Simulation summary

Formula & Space group & Functional & Remark & Formation energy from the elements [eV per atom] \\
\hline
CdInGe & F-43m & DFT (PBEsol) & - & 0.1 \\
Ba4PbZr5O15 & P4/mmm & DFT (PBE) & - & -3.1 \\
CoNiCu & I4mm & DFT (PBEsol) & doubtful: it includes the strain energy of another functional's geometry & 0.1 \\
La$_{6}$ZnSnC$_{2}$ & P4/mmm & PBE+D3 & - & -0.2 \\
LuNi$_{4}$Cu$_{5}$Zn$_{2}$ & P4/mbm & DFT (PBE) & - & -0.2 \\
beta-cuprous aluminate & - & PW91 & doubtful: it includes the strain energy of another functional's geometry & -1.9 \\
Sc$_{3}$MoN & Pm-3m & DFT (PBEsol) & - & -0.6 \\
HfSnS$_{2}$Se$_{2}$ & P2/m & LAK & doubtful: it includes the strain energy of another functional's geometry & -1.0 \\